Simulation summary

3C-SiC, F interstitial, q = -1, defect density 1×10²⁰ cm⁻³, RTA at 300 K, without phonon-carrier scattering by HSE06 (partly with r2SCAN force constants) + T-matrix and Boltzmann transport (remark: the same calculation in r2SCAN missed its lab check on dopants that give free carriers; the defect's scattering is probably a little low; may not be converged in the phonon mesh) → 50% accumulation frequency of the lattice thermal conductivity 3.8 THz, phonon mean-free-path threshold below which 50% of heat conduction occurs 870 nm
cubic BP, Ti dopant on a B site, RTA at 300 K, 1×10²⁰ cm⁻³ defects in the +1 charge state, Ti displaced from the lattice site on relaxation, without phonon–carrier scattering by r2SCAN + T-matrix and Boltzmann transport (remark: this method missed its lab check on dopants that give free carriers) → 50% accumulation frequency of the lattice thermal conductivity 2.9 THz, phonon mean-free-path threshold below which 50% of heat conduction occurs 770 nm
beta-Ga2O3 (space group C2/m), Li on Ga's site, tetrahedral Ga site, charge -2, no free-carrier scattering, 1e20 defects/cm³, 300 K, relaxation-time approximation by PBEsol (partly with r2SCAN force constants) + T-matrix and Boltzmann transport (remark: the same calculation in r2SCAN missed its lab check on dopants that give free carriers; the defect's scattering is probably a little low; the change in the bonds probably reaches beyond the atoms calculated) → 50% accumulation frequency of the lattice thermal conductivity 2.1 THz, phonon mean-free-path threshold below which 50% of heat conduction occurs 77 nm
wurtzite AlN, Cd dopant on an Al site, q = -1, defect density 1×10²⁰ cm⁻³, RTA at 300 K, without phonon-carrier scattering by r2SCAN + T-matrix and Boltzmann transport (remark: this method missed its lab check on dopants that give free carriers; the defect's scattering is probably a little low) → 50% accumulation frequency of the lattice thermal conductivity 6.2 THz, phonon mean-free-path threshold below which 50% of heat conduction occurs 64 nm
zincblende InP (space group #216), F interstitial, q = -1, defect density 1×10²⁰ cm⁻³, RTA at 300 K, without phonon-carrier scattering by HSE06 (partly with r2SCAN force constants) + T-matrix and Boltzmann transport (remark: the same calculation in r2SCAN missed its lab check on dopants that give free carriers; the defect's scattering is probably a little low) → 50% accumulation frequency of the lattice thermal conductivity 1.4 THz, phonon mean-free-path threshold below which 50% of heat conduction occurs 520 nm
zincblende GaAs (space group #216), vanadium dopant on a Ga site, charge state 0, 2 unpaired spins, defect concentration 1e20 cm⁻³, at 300 K in the relaxation time approximation by r2SCAN + T-matrix and Boltzmann transport (remark: this method missed its lab check; leaves out scattering by the defect's spin or reorientation) → 50% accumulation frequency of the lattice thermal conductivity 1.7 THz, phonon mean-free-path threshold below which 50% of heat conduction occurs 160 nm
zincblende InAs, Li interstitial, q = +1, defect density 1×10²⁰ cm⁻³, RTA at 300 K, without phonon-carrier scattering by PBEsol (partly with r2SCAN force constants) + T-matrix and Boltzmann transport (remark: the same calculation in r2SCAN missed its lab check on dopants that give free carriers; the defect's scattering is probably a little low; the host's gap nearly or wholly closes in this functional) → 50% accumulation frequency of the lattice thermal conductivity 0.95 THz, phonon mean-free-path threshold below which 50% of heat conduction occurs 370 nm
MgO (space group #225), Zn dopant on a Mg site, BTE-RTA at 300 K, neutral defect density of 1e20 cm^-3 by r2SCAN + T-matrix and Boltzmann transport (remark: this method missed its lab check) → 50% accumulation frequency of the lattice thermal conductivity 6.8 THz, phonon mean-free-path threshold below which 50% of heat conduction occurs 28 nm
diamond cubic Si, Cu substitutional, q = -1, defect density 1×10²⁰ cm⁻³, RTA at 300 K, without phonon-carrier scattering by r2SCAN + T-matrix and Boltzmann transport (remark: this method missed its lab check on dopants that give free carriers; rough, as its electronic state depends on the k-points; sensitive to a small gap between the defect's levels) → 50% accumulation frequency of the lattice thermal conductivity 1.4 THz, phonon mean-free-path threshold below which 50% of heat conduction occurs 800 nm
wurtzite ZnO (space group #186), In dopant on a Zn site, q = +1, defect density 1×10²⁰ cm⁻³, RTA at 300 K, without phonon-carrier scattering by PBEsol (partly with r2SCAN force constants) + T-matrix and Boltzmann transport (remark: the same calculation in r2SCAN missed its lab check on dopants that give free carriers; the defect's scattering is probably a little low) → 50% accumulation frequency of the lattice thermal conductivity 1.9 THz, phonon mean-free-path threshold below which 50% of heat conduction occurs 110 nm
cubic BN, P dopant on a B site, 1 × 10²⁰ cm⁻³ defects in the +1 charge state, 1 unpaired electron each, at 300 K in the relaxation time approximation, excluding scattering by free carriers by HSE06 (partly with r2SCAN force constants) + T-matrix and Boltzmann transport (remark: the same calculation in r2SCAN missed its lab check on dopants that give free carriers; the defect's scattering is probably a little low; leaves out scattering by the defect's spin or reorientation) → 50% accumulation frequency of the lattice thermal conductivity 7.2 THz, phonon mean-free-path threshold below which 50% of heat conduction occurs 480 nm
B3 AlP, Ga dopant on an Al site, BTE-RTA at 300 K, neutral defect density of 1e20 cm^-3 by r2SCAN + T-matrix and Boltzmann transport (remark: this method missed its lab check) → 50% accumulation frequency of the lattice thermal conductivity 2.6 THz, phonon mean-free-path threshold below which 50% of heat conduction occurs 130 nm
β-Si3N4 (space group #176), nitrogen vacancies, 6h N site, charge +1, no free-carrier scattering, 1e20 defects/cm³, 300 K, relaxation-time approximation by r2SCAN + T-matrix and Boltzmann transport (remark: this method missed its lab check on dopants that give free carriers; the defect's scattering is probably a little low; this method makes the pure crystal's conductivity far too high; a lower structure may have been missed; this charge state may not be the stable one) → 50% accumulation frequency of the lattice thermal conductivity 3.1 THz, phonon mean-free-path threshold below which 50% of heat conduction occurs 320 nm
sapphire (Al2O3), Fe interstitial, q = +2, defect density 1×10²⁰ cm⁻³, RTA at 300 K, without phonon-carrier scattering by HSE06 (partly with r2SCAN force constants) + T-matrix and Boltzmann transport (remark: the same calculation in r2SCAN missed its lab check on dopants that give free carriers; the defect's scattering is probably a little low) → 50% accumulation frequency of the lattice thermal conductivity 4.0 THz, phonon mean-free-path threshold below which 50% of heat conduction occurs 62 nm
cubic BAs (space group F-43m), 300 K, relaxation-time approximation by HSE06 (partly with r2SCAN force constants) + Boltzmann transport (3- and 4-phonon and isotope scattering) → 10% accumulation frequency of the lattice thermal conductivity 3.1 THz, 50% accumulation frequency of the lattice thermal conductivity 5.7 THz, 90% accumulation frequency of the lattice thermal conductivity 7.4 THz
wurtzite GaN, As dopant on a Ga site, BTE-RTA at 300 K, neutral defect density of 1e20 cm^-3 by PBEsol (partly with r2SCAN force constants) + T-matrix and Boltzmann transport (remark: the same calculation in r2SCAN missed its lab check) → 50% accumulation frequency of the lattice thermal conductivity 2.0 THz, phonon mean-free-path threshold below which 50% of heat conduction occurs 690 nm
diamond (C), Na substitutional, charge state 0, 3 unpaired spins, defect concentration 1e20 cm⁻³, at 300 K in the relaxation time approximation by r2SCAN + T-matrix and Boltzmann transport (remark: this method missed its lab check; leaves out scattering by the defect's spin or reorientation; rough, as a distortion around the defect is nearly unstable) → 50% accumulation frequency of the lattice thermal conductivity 11 THz, phonon mean-free-path threshold below which 50% of heat conduction occurs 230 nm
zincblende GeSi, Er dopant on a Si site, ordered model, q = -1, Er relaxed off-site, without phonon–carrier scattering, n_def = 1×10²⁰ cm⁻³, T = 300 K, BTE-RTA by r2SCAN + T-matrix and Boltzmann transport (remark: this method missed its lab check on dopants that give free carriers; the real, disordered material conducts heat much less well; rough, as an atom is too loosely held to be harmonic) → 50% accumulation frequency of the lattice thermal conductivity 2.6 THz, phonon mean-free-path threshold below which 50% of heat conduction occurs 60 nm
alpha-Ge, Rh substitutional, q = -1, defect density 1×10²⁰ cm⁻³, RTA at 300 K, without phonon-carrier scattering by PBEsol (partly with r2SCAN force constants) + T-matrix and Boltzmann transport (remark: the same calculation in r2SCAN missed its lab check on dopants that give free carriers; rough, as its electronic state depends on the k-points; the host's gap nearly or wholly closes in this functional; the force constants are rough; sensitive to a small gap between the defect's levels) → 50% accumulation frequency of the lattice thermal conductivity 2.1 THz, phonon mean-free-path threshold below which 50% of heat conduction occurs 60 nm
AlSb (space group #216), Si dopant on a Sb site, q = -1, defect density 1×10²⁰ cm⁻³, RTA at 300 K, without phonon-carrier scattering by PBEsol (partly with r2SCAN force constants) + T-matrix and Boltzmann transport (remark: the same calculation in r2SCAN missed its lab check on dopants that give free carriers; the defect's scattering is probably a little low) → 50% accumulation frequency of the lattice thermal conductivity 1.1 THz, phonon mean-free-path threshold below which 50% of heat conduction occurs 570 nm
ZnInGaO4 (space group #160), Au dopant on a Ga site, RTA, T = 300 K, defect concentration 1×10²⁰ cm⁻³, charge state 0, ordered model by r2SCAN + T-matrix and Boltzmann transport (remark: this method missed its lab check; the real, disordered material conducts heat much less well) → 50% accumulation frequency of the lattice thermal conductivity 1.3 THz, phonon mean-free-path threshold below which 50% of heat conduction occurs 240 nm
monoclinic HfO2, H interstitial, q = +1, defect density 1×10²⁰ cm⁻³, RTA at 300 K, without phonon-carrier scattering by HSE06 (partly with r2SCAN force constants) + T-matrix and Boltzmann transport (remark: the same calculation in r2SCAN missed its lab check on dopants that give free carriers; the defect's scattering is probably a little low; the host's anharmonic force constants fit less well than usual) → 50% accumulation frequency of the lattice thermal conductivity 2.3 THz, phonon mean-free-path threshold below which 50% of heat conduction occurs 42 nm
monoclinic ZrO2 (space group #14), Ga dopant on a Zr site, q = -1, defect density 1×10²⁰ cm⁻³, RTA at 300 K, without phonon-carrier scattering by r2SCAN + T-matrix and Boltzmann transport (remark: this method missed its lab check on dopants that give free carriers; the defect's scattering is probably a little low; the host's anharmonic force constants fit less well than usual) → 50% accumulation frequency of the lattice thermal conductivity 2.7 THz, phonon mean-free-path threshold below which 50% of heat conduction occurs 23 nm